[N12] orthorhombic Cd₂Hg₂SeTe₃ (Pmm2): formation energy = -0.28 eV per atom
[r2SCAN meta-GGA] Ti3W3Ge2Si (P-62m): formation energy = -0.42 eV per atom